Computed values

We ran DFT (r2SCAN) on a sheet of TaS2 (two layers, parallel, S over a hollow) and found that its vacuum work function is 6.10 eV.
When a freestanding sheet of InSb2Se (two layers, parallel, Sb over Se) is calculated with HSE03 (remark: doubtful), the vacuum work function is 5.34 eV.
We ran DFT (LDA) on a freestanding sheet of InGaSSe2 (two layers, turned 180°, Se over In) (remark: doubtful: the k-mesh, or the interpolation on it, may be too coarse) and found that its vacuum work function is 4.50 eV.
When a freestanding sheet of CoSe (two layers, turned 180°, Se over Co) is calculated with optB86b-vdW, the vacuum work function is 4.56 eV.
When a freestanding sheet of Ti2PSe2 (two layers, parallel, Se over P) is calculated with HSE06+D3(BJ), the vacuum work function is 5.35 eV.
We ran r²SCAN+rVV10 on a freestanding sheet of Ni3GaTe2 (two layers, parallel, Te over Te) and found that its vacuum work function is 4.41 eV.
We ran MS2 on a freestanding sheet of GeSb2Se4 (two layers, turned 180°, Se over Ge) (remark: doubtful: the k-mesh, or the interpolation on it, may be too coarse) and found that its vacuum work function is 5.61 eV.
We ran DFT (r2SCAN) on a freestanding sheet of PbSnSe2 (two layers, turned 180°, Pb over a deeper Se) (remark: doubtful) and found that its vacuum work function is 5.40 eV.
When a freestanding sheet of Co2AsTe2 (two layers, turned 180°, Te over Te) is calculated with rVV10, the vacuum work function is 4.75 eV.
When a freestanding sheet of Ni2AsSe2 (two layers, parallel, Se over Se) is calculated with HSE06+D3(BJ), the vacuum work function is 5.48 eV.
We ran vdW-DF3-opt2 on a freestanding sheet of TaSe2 (two layers, parallel, Se over Ta) and found that its vacuum work function is 4.98 eV.
We ran HSE12s on a freestanding sheet of Mn2SSe2 (two layers, parallel, Se over S) and found that its vacuum work function is 6.07 eV.